Computed values

Within PBE, monoclinic CdIn2Se2Te2 [C2] (uniaxial strain ε = -3% along [100]) is found to have a longest Te–X distance (X = first-shell neighbor) of 2.851 Å and a ⟨ε⊥⟩ of 0.813 %.
monoclinic W3MoTe8 [Pm] (under 1.5 GPa pressure) was studied in PBE+D3(BJ), where its longest Te–X distance (X = first-shell neighbor) equals 2.804 Å and its change in cell volume equals -2.823 %.
Within PBE, orthorhombic GeSc2Se2Te2 [Pmm2] is found to have a longest Te–X distance (X = first-shell neighbor) of 2.980 Å.
Within PBEsol, monoclinic Zn10SSe8Te [Cm] (-2% biaxial strain parallel to (001)) is found to have a longest Te–X distance (X = first-shell neighbor) of 2.587 Å and a strain component in the direction normal to (001) of 1.599 %.
marcasite FeTe2 (uniaxial strain ε = -1% along [010]) was studied in PBE, where its longest Te–X distance (X = first-shell neighbor) equals 2.567 Å and its ⟨ε⊥⟩ equals 0.156 %.
monoclinic Cd2Zn6S6TeSe [Pm] (+3% biaxial strain parallel to (100)) was studied in PBEsol, where its longest Te–X distance (X = first-shell neighbor) equals 2.631 Å and its strain component in the direction normal to (100) equals -2.479 %.
Within PBE, orthorhombic AuTe2Cl [Cmcm] (under 2 GPa pressure) is found to have a longest Te–X distance (X = first-shell neighbor) of 2.804 Å and a change in cell volume of -5.974 %.